With BEEF-vdW + harmonic transition-state theory on rescaled rev-vdW-DF2 geometries and vibrations, we obtain for H out-diffusion at the Cu(100) surface (H overlayer of 15.4 nm⁻² (9/cell), least-bound adatom moving from its lowest-energy site at 2.15–4.3 Å depth to its lowest-energy site at ≤ 2.15 Å, the rest remaining on the surface, no tunnelling correction) (remark: not checked against measurements; metastable, as a structure with another adatom moved lies lower; the saddle leads to a state with another adatom moved) a log10 of the rate constant in s⁻¹ (200 °C) of 11.0, a log10 of the rate constant in s⁻¹ (300 °C) of 11.3 and a log10 of the rate constant in s⁻¹ (400 °C) of 11.6.

Calculations on inward diffusion of B at the Mo(111) surface (1.9 B atoms/nm², from its most stable site up to 2.15 Å deep to that 2.15 to 4.3 Å deep) with BEEF-vdW + harmonic transition-state theory on rescaled rev-vdW-DF2 geometries and vibrations (remark: not checked against measurements; a host atom moved far off its site) yield a log10 of the rate constant in s⁻¹ (200 °C) of -9.1, a log10 of the rate constant in s⁻¹ (300 °C) of -5.3 and a log10 of the rate constant in s⁻¹ (400 °C) of -2.7.